Simulation summary

Compound; Symmetry; Functional; Result
Hf3Si3N8; R3; PET-OMAD-S (machine-learned potential); "arithmetic mean of the Voigt and Reuss shear moduli 73.19 GPa; E_VRH 190.3 GPa; elastic constant C11 225.6 GPa; elastic constant C12 112.2 GPa; elastic constant C13 99.93 GPa; elastic constant C33 377.6 GPa"
HfGeSiO6; P2; DFT (PBEsol); average of the 4 shortest interatomic distances from the Hf site 1.926 angstrom